clean RuAl(110) slab, surface Ru atom (bonded to 6 Al and 4 Ru, and to N of the adsorbate; 0.2 Å above the adsorbate-free surface's top heavy atom) beside intact adsorbed NMe3, coverage 1.00 per nm²
functional: RPBE ΔSCF on r2SCAN+rVV10 geometries
remark: its lab check passed, but had no case like this
core-level Ru 3d5/2 binding-energy shift (relative to the substrate's own line): 0.16 eV

gaseous ruthenium tetroxide (RuO4), Ru atom (bonded to 4 O), isolated molecule
functional: RPBE ΔSCF on r2SCAN+rVV10 geometries
remark: its lab check passed, but lacked some of these elements; functionals disagree widely; less sure for a transition metal in a compound
core-level Ru 3d5/2 binding-energy shift (relative to Ru bonded to 10 C in gaseous RuCp2): 9.22 eV

bare Ir(111) slab, Ru atom (in C14H17Ru; bonded to 10 C) of the adsorbed product of the step Ru(EtCp)2 → C14H17Ru* + H* (Ru(EtCp)2 dissociates at a C-H bond of an ethyl's CH3), coverage 0.98 per nm²
functional: RPBE ΔSCF on r2SCAN+rVV10 geometries
remark: not checked against measurements; the product may have lower forms; a charge-transfer final state, so the main line may lie higher; less sure for a transition metal in a compound
core-level Ru 3d5/2 binding-energy shift (relative to Ru bonded to 10 C in gaseous Ru(EtCp)2, after adding the adsorbate-free surface's work function): 0.11 eV

0.5 ML O(3-fold hollow)/Mo(110)-(2×1), Ru atom (bonded to 8 C) of intact adsorbed RuCpEt(CO)2, coverage 0.89 per nm²
functional: PBEsol ΔSCF on r2SCAN+rVV10 geometries
remark: not checked against measurements; less sure for a transition metal in a compound
core-level Ru 3d5/2 binding-energy shift (relative to Ru bonded to 8 C in gaseous RuCpEt(CO)2, after adding the adsorbate-free surface's work function): -1.43 eV

α-cristobalite SiO2(101) with 4.9 single silanols per nm², Ru atom (in a molecule with no bond to the surface; bonded to 10 C) of intact adsorbed RuCp2, coverage 0.61 per nm²
functional: r2SCAN ΔSCF on r2SCAN+rVV10 geometries
remark: not checked against measurements; less sure for a transition metal in a compound
core-level Ru 3d5/2 binding-energy shift (relative to Ru bonded to 10 C in gaseous RuCp2): 0.18 eV
initial-state part of the Ru 3d5/2 shift (relative to Ru bonded to 10 C in gaseous RuCp2): 0.81 eV
final-state (screening) part of the Ru 3d5/2 shift (relative to Ru bonded to 10 C in gaseous RuCp2): -0.63 eV

bare (001) surface of C54-TiSi2, Ru atom (bonded to 4 O, and to Si of the surface) of intact adsorbed RuO4, coverage 0.64 per nm²
functional: RPBE ΔSCF on r2SCAN+rVV10 geometries
remark: not checked against measurements; the thin slab distorts; the surface is metastable, as it has a lower form; partly dissociated, with a bond stretched by over 18%; at best metastable, as a reacted form is lower; a bond of the surface opens; less sure for a transition metal in a compound
core-level Ru 3d5/2 binding-energy shift (relative to Ru bonded to 4 O in gaseous RuO4, after adding the adsorbate-free surface's work function): -11.42 eV

gaseous bis(ethylcyclopentadienyl)ruthenium (Ru(EtCp)2), Ru atom (bonded to 10 C), isolated molecule
functional: HSE06 ΔSCF on r2SCAN+rVV10 geometries
remark: its lab check passed, but lacked some of these elements; less sure for a transition metal in a compound
core-level Ru 3d5/2 binding-energy shift (relative to Ru bonded to 10 C in gaseous RuCp2): -0.28 eV

bare Pnma-NiSi(010) (shortest cell edge along b), Ru atom (in O3Ru; bonded to 3 O, and to 3 Si and 2 Ni of the surface) of reacted RuO4 (split into O3Ru (on Ni and Si) and O (on Si)), coverage 0.89 per nm²
functional: r2SCAN ΔSCF on r2SCAN+rVV10 geometries
remark: not checked against measurements; the thin slab distorts; the surface is metastable, as it has a lower form; other products may be lower; less sure for a transition metal in a compound
core-level Ru 3d5/2 binding-energy shift (relative to Ru bonded to 4 O in gaseous RuO4, after adding the adsorbate-free surface's work function): -10.76 eV
initial-state part of the Ru 3d5/2 shift (relative to Ru bonded to 4 O in gaseous RuO4, after adding the adsorbate-free surface's work function): -6.38 eV
final-state (screening) part of the Ru 3d5/2 shift (relative to Ru bonded to 4 O in gaseous RuO4, after adding the adsorbate-free surface's work function): -4.38 eV

0.25 ML O(hcp)/Ru(0001)-(2×2), Ru atom (bonded to 7 C, and to 3 Ru of the surface) of intact adsorbed tricarbonyl(2,3-dimethylbutadiene)ruthenium, coverage 0.99 per nm²
functional: r2SCAN ΔSCF on r2SCAN+rVV10 geometries
remark: not checked against measurements; at best metastable, as a reacted form is lower; less sure for a transition metal in a compound
core-level Ru 3d5/2 binding-energy shift (relative to Ru bonded to 7 C in gaseous Ru(dmbd)(CO)3, after adding the adsorbate-free surface's work function): -1.47 eV
initial-state part of the Ru 3d5/2 shift (relative to Ru bonded to 7 C in gaseous Ru(dmbd)(CO)3, after adding the adsorbate-free surface's work function): 0.93 eV
final-state (screening) part of the Ru 3d5/2 shift (relative to Ru bonded to 7 C in gaseous Ru(dmbd)(CO)3, after adding the adsorbate-free surface's work function): -2.40 eV

clean α-Al2O3(0001) surface, Ru atom (bonded to 10 C, and to Al of the surface) of intact adsorbed RuCp2, coverage 0.73 per nm²
functional: PBEsol ΔSCF on r2SCAN+rVV10 geometries
remark: not checked against measurements; less sure for a transition metal in a compound
core-level Ru 3d5/2 binding-energy shift (relative to Ru bonded to 10 C in gaseous RuCp2): 0.48 eV